First-principles data

K2BiNpS4 in P2/m, #10 was studied in r2SCAN+rVV10, where its formation energy equals -1.45 eV atom⁻¹.
Within DFT (r2SCAN), CaLaIn2 in P4/mmm, #123 is found to have a N(E_F) of 0.52 per eV per atom.
Within r2SCAN+rVV10, the Mössbauer signal from 237Np nuclei in FrCuNpSe3 in Cmcm, #63 is found to have a neptunium isomer shift referenced to NpAl2 of 3 mm/s.
Within DFT (r2SCAN), La8Ge5As in I-4 is found to have a formation energy of -1.07 eV atom⁻¹.
Within r2SCAN+rVV10, CsLiUTe3 in Cmcm, #63 is found to have an electron effective mass of 3.00 m_0.
Y4NiPd3 in Pmm2, #25 was studied in DFT (r2SCAN), where its average atomic basin volume of yttrium from Bader analysis equals 16.4 Å^3, its average atomic basin volume of nickel from Bader analysis equals 24.4 Å^3 and its average atomic basin volume of palladium from Bader analysis equals 28.0 Å^3.
Within DFT (r2SCAN), LaRuSn in C2/m is found to have a tin 5s occupation number per atom of 1.4, a tin 5s band centre (filled states only, Fermi level at zero) of -7.68 eV, a tin 5p occupation number per atom of 2.7 and a tin 5p band centre (filled states only, Fermi level at zero) of -2.63 eV.
GaV2O6 in P42nm was studied in r2SCAN+U, where its mass density equals 5.05 g/cm3.
Within DFT (r2SCAN), Sc2PdB6 in Pbam, #55 is found to have a N(E_F) of 0.30 per eV per atom.
Ba4SrAl5Ge in P-6m2 was studied in DFT (r2SCAN), where its elastic tensor component C11 equals 61.3 GPa, its elastic tensor component C12 equals 16.8 GPa, its elastic tensor component C13 equals 20.1 GPa, its elastic tensor component C33 equals 68.5 GPa and its elastic tensor component C44 equals 20.7 GPa.
Within DFT (r2SCAN), Sc4O3N in Pm-3m, #221 is found to have a scandium 3d occupation number per atom of 1.6, a scandium 3d band centre (filled states only, Fermi level at zero) of -4.18 eV, an oxygen 2p occupation number per atom of 5.0, an oxygen 2p band centre (filled states only, Fermi level at zero) of -7.32 eV, a nitrogen 2p occupation number per atom of 4.3 and a nitrogen 2p band centre (filled states only, Fermi level at zero) of -4.87 eV.
La2Au6Ge3 in P-62m, #189 was studied in DFT (r2SCAN), where its La-5d N(E_F) per eV per La atom equals 0.62, its La-4f N(E_F) per eV per La atom equals 0.10, its Au-5d N(E_F) per eV per Au atom equals 0.12, its Ge-4s N(E_F) per eV per Ge atom equals 0.030 and its Ge-4p N(E_F) per eV per Ge atom equals 0.50.
Within DFT (r2SCAN), Zn2TeF8 in C2/m, #12 is found to have a hydrostatic pressure coefficient of the energy gap of 10.3 meV/GPa, a calculated ∂E_g/∂(ln V) of -0.70 eV, a calculated a_V (lowest direct gap) of -0.31 eV and a bulk modulus (K) of 68.1 GPa.
Within r2SCAN+U+rVV10, dittmarite-type NH4CoPO4·H2O is found to have an average spin moment per Co atom including induced moments of 3 Bohr magnetons.
Within r2SCAN+U, CaMnF4 in P4/nbm, #125 is found to have a hydrostatic pressure coefficient of the energy gap of 25.9 meV/GPa, a calculated ∂E_g/∂(ln V) of -1.96 eV, a calculated a_V (lowest direct gap) of -2.66 eV, a d ln M/d ln V of 0.06 and a bulk modulus (K) of 75.9 GPa.
C6H8Na2O11S2 in P-1, #2 was studied in r2SCAN+rVV10, where its Pugh's ratio B/G equals 2.12, its longitudinal sound velocity v_L equals 4.54 km/s, its shear-wave speed c_s equals 2.44 km/s, its average sound speed v_avg equals 2.73 km/s, its T_D equals 382 K and its minimum lattice thermal conductivity equals 1.2 W/(m·K).
Within DFT (r2SCAN), YMg2Au2Zn2 in R-3m is found to have a N(E_F) of 0.45 per eV per atom.
La3ScSb2 in Immm, #71 was studied in r2SCAN+rVV10, where its elastic shear modulus equals 27.4 GPa, its elastic modulus (E) equals 70.7 GPa, its Poisson's ratio ν equals 0.29, its mass density equals 6.33 g/cm3, its bulk modulus (K) equals 53.8 GPa and its universal anisotropic index equals 0.65.
Within r2SCAN+rVV10, UO2(H2AsO4)2·H2O in C2/c, #15 is found to have an average atomic basin volume of uranium from Bader analysis of 14.4 Å^3, an average atomic basin volume of hydrogen from Bader analysis of 1.5 Å^3, an average atomic basin volume of arsenic from Bader analysis of 7.6 Å^3 and an average atomic basin volume of oxygen from Bader analysis of 15.4 Å^3.
Within DFT (r2SCAN), FeCo3B4 in Pm, #6 is found to have a Fe-3d N(E_F) per eV per Fe atom of 0.58, a Co-3d N(E_F) per eV per Co atom of 0.45 and a B-2p N(E_F) per eV per B atom of 0.052.
WFe3 in P4/mmm, #123 was studied in DFT (r2SCAN), where its lightness (L*) equals 79, its a* (CIELAB colour) equals 1, its b* value equals 2 and its CIELAB chroma equals 2.
Within r2SCAN+rVV10, Y2In3NpTe6 in C2/m is found to have a total magnetic moment per atom of 0.00 Bohr magnetons per atom.
Within r2SCAN+rVV10, LaNpO2I2 in P4mm is found to have an atomic volume of 25.5 Å³ per atom.
Within DFT (r2SCAN), LiSrY2(BO3)3 in P321, #150 is found to have a formation energy of -3.19 eV atom⁻¹.